With DFT-r2SCAN, we obtain for tetragonal CrKLiO4 (space group I-4) (+1% biaxial strain in the (001) plane) (remark: doubtful) a directionally averaged hole effective mass (harmonic mean) of 6.102 mₑ. With DFT-r2SCAN, we obtain for Ba3MoO6 (space group C2/m) (+4.5% shear strain between [100] and [010]) a directionally averaged hole effective mass (harmonic mean) of 1.882 mₑ, an energy relative to the unstrained structure of 0.990 meV/atom and a τ of 0.481 GPa. Calculations on K2NiF4-type Ca2O4Si (space group I4/mmm) (at 4 GPa) with DFT-r2SCAN yield a directionally averaged hole effective mass (harmonic mean) of 1.067 mₑ. With DFT-r2SCAN, we obtain for rhombohedral IrO6Sc3 (space group R-3) (+1% biaxial strain in the (0001) plane) a directionally averaged hole effective mass (harmonic mean) of 2.366 mₑ, an energy relative to the unstrained structure of 1.423 meV/atom and an avg. in-plane stress (+ = tension) of 2.091 GPa. With N12, we obtain for rhombohedral LaMg2O6Ta (space group R-3) (+3% uniaxial strain along [11-20], other dimensions held) (remark: doubtful) a directionally averaged hole effective mass (harmonic mean) of 2.991 mₑ. Calculations on ilmenite-type GeMgO3 (-0.5% uniaxial strain along [0001]) with DFT-r2SCAN yield a directionally averaged hole effective mass (harmonic mean) of 2.019 mₑ, an energy relative to the unstrained structure of 0.284 meV/atom and a uniaxial tensile stress (negative in compression) of -1.470 GPa. Calculations on triclinic C2H7N3S2 (space group P-1) (at 2 GPa) with rVV10 (remark: doubtful: the cell isn't fully relaxed) yield a directionally averaged hole effective mass (harmonic mean) of 3.176 mₑ. Calculations on alpha-quartz GeO2 (space group P3121) (-1% uniaxial strain along [0001]) with DFT-PBEsol (remark: doubtful) yield a directionally averaged hole effective mass (harmonic mean) of 4.686 mₑ. With r2SCAN+D3(BJ), we obtain for orthorhombic CCl2F3I (space group Cmce) (+1.2% uniaxial strain along [001]) a directionally averaged hole effective mass (harmonic mean) of 1.380 mₑ, an energy relative to the unstrained structure of 0.098 meV/atom and a uniaxial tensile stress (negative in compression) of 0.129 GPa. Calculations on orthorhombic GaO4Ta (space group Immm) with DFT-r2SCAN yield a directionally averaged hole effective mass (harmonic mean) of 2.260 mₑ and a relative energy vs. Cmmm ordering of 31.45 meV/atom. With DFT-r2SCAN, we obtain for delafossite CuO2Sc (space group R-3m) (+4.5% biaxial strain in the (11-20) plane) (remark: doubtful) a directionally averaged hole effective mass (harmonic mean) of 1.095 mₑ. Calculations on monoclinic C8H10N2 (space group P21/c) (at 8 GPa) with non-SCC DFTB+LJ (tight binding) yield a directionally averaged hole effective mass (harmonic mean) of 2.349 mₑ.